1. Nb3TiLaBa4O15 [#156]: r²SCAN electron density-of-states effective mass 5.8 m₀, NC (300 K) 3.5e+20 cm⁻³, energy separation between the two lowest conduction bands 0.00 eV, hole mass 4.5 m₀, mdh* 8.4 m₀, effective density of states in the valence band at room temperature 6.1e+20 cm⁻³
2. NbRaRbS4 [#11]: r2SCAN+rVV10 shifted to the HSE06 gap long-wavelength index of refraction 2.17, high-frequency dielectric constant ε∞ 4.73, optical constant n at 589 nm 2.30, long-wavelength birefringence 0.077, Δn at 589 nm 0.095, Abbe number 12
3. Al2Ba3Si4 [#12]: r²SCAN 5p orbital population per Ba atom (occupied states) 5.9, centre of gravity of the occupied Ba 5p states with respect to the Fermi energy -13.85 eV, 3p orbital population per Al atom (occupied states) 2.2, centre of gravity of the occupied Al 3p states with respect to the Fermi energy -3.95 eV, 3p orbital population per Si atom (occupied states) 3.5, centre of gravity of the occupied Si 3p states with respect to the Fermi energy -2.42 eV
4. BeZnS2 [#122]: r²SCAN heat of formation -1.1 eV/atom